First-principles data

Formula	System	Theory	Remark	Result
an isolated pair of neutral Se and Cs atoms	lowest electronic state found, positive if the Cs end is positive	scalar-relativistic r²SCAN	-	dipole moment (2.2 Å apart) 5.33 D; dipole moment (2.4 Å apart) 6.70 D; dipole moment (2.6 Å apart) 7.88 D
gas-phase InF(OH) fragmenting into In(OH) and atomic fluorine	-	PBE0-D3(BJ)//ωB97X-D3(BJ)	not checked against measurements	bond dissociation energy at 0 K 2.83 eV
the reaction Ta(CH3)(NH3)Cl2* → Ta(CH3)(NH2)Cl2* + H* on N-terminated ε-TaN(10-11)	-	harmonic transition-state theory on rev-vdW-DF2	this method missed its lab check on barriers	log10 of the forward rate constant in s⁻¹ (200 °C) 6.6; log10 of the forward rate constant in s⁻¹ (300 °C) 7.7; log10 of the forward rate constant in s⁻¹ (400 °C) 8.6; log10 of the backward rate constant in s⁻¹ (300 °C, per site at unit coverages) -5.3
amorphous In-Zn-O with In:Zn = 1:1	In atom (bonded to 6 O; 3.96 Å from the defect) at an O vacancy (charge 0; the missing O was bonded to 2 In and 1 Zn; nearest metals In at 1.7 Å, Zn at 2.0 Å, In at 2.2 Å, In at 3.1 Å and Zn at 3.8 Å)	r²SCAN	such values missed their lab check, which had only other elements; a learned potential made the glass	quadrupole coupling C_Q of ¹¹⁵In 41 MHz; field-gradient asymmetry η 0.55